[DFT (LDA)] Sc2Te2S [R-3m, rhombohedral]: density of electronic states g(E) within roughly 0.2 eV on either side of the Fermi level = 0.139 states/eV per atom
[revPBE0] Mg2TeS [P-4m2]: calculated energy band gap = 3.25 eV
[DFT (PBEsol)] Cu2AuY3 [P4/mmm, tetragonal]: C33 = 125.1 GPa, C44 = 38.74 GPa, direction-averaged ωp = 4.823 eV, ab-plane unscreened plasma frequency = 5.010 eV, bare c-axis plasma frequency ωp,c = 4.425 eV, ρ0λ averaged over transport directions = 12.39 10⁻¹⁶ Ω m²
[DFT (PBEsol)] In2ZnY3 [P4/mmm, tetragonal]: mean atomic volume = 24.2 A^3/atom
[DFT (PBEsol)] TiMo5Ge2 [P-4m2]: enthalpy of formation = -0.34 eV per atom
[DFT (PBEsol)] Cd2Mg2KAs3 [R-3m, rhombohedral]: bulk modulus = 38 GPa
[DFT (r2SCAN)] AgCa2Sr [P4mm, tetragonal]: room-temperature resistivity = 19.9 μΩ·cm
[vdW-DF-cx] MoNi2Zn [P4/mmm]: mean atomic volume = 12.1 A^3/atom
[DFT (r2SCAN)] Nb2CN [P3m1]: enthalpy of formation = -0.48 eV per atom
[hybrid DFT (HSE06)] fluorite-type NiSi2, +4.5% shear strain between [110] and [001]: minimum optical phonon frequency ω_min at the Γ point (imaginary modes negative) = 290.9 cm⁻¹
[PBE0] Al5P2AsBi2 [C2, monoclinic]: calculated energy band gap = 2.23 eV
[TPSS] CsH2PO3S [Cm, monoclinic] (remark: doubtful): direction-averaged hole mass mh (harmonic mean) = 4.715 m_e
[DFT (r2SCAN)] Sc3Cu3SeS5 [P31m, trigonal]: minimum optical phonon frequency ω_min at the Γ point (imaginary modes negative) = 38.67 cm⁻¹
[DFT (r2SCAN)] TiPbSc2O6 [R3, rhombohedral]: direction-averaged hole mass mh (harmonic mean) = 7.494 m_e
[DFT (r2SCAN)] VAlO4 [P2/c, monoclinic]: mean atomic volume = 9.1 A^3/atom
[DFT (r2SCAN)] ZnCa2O3 [Immm, orthorhombic]: calculated direct gap Eg,dir = 1.632 eV